DFT results

- third transition state in the aqueous cleavage of the Ge-Ge bond of Ge(OH)3-GeH3 (a cluster model of germanium) by water (helped by NH3), 3 further explicit waters, etchant at 1 mol/L, associative path; at this point: H transfer: ωB97M-V/SMD//B3LYP-D4 IAO net charge q(Ge) of the central atom 1.75 e, charge of the departing Ge atom in the intrinsic atomic orbital basis -0.12 e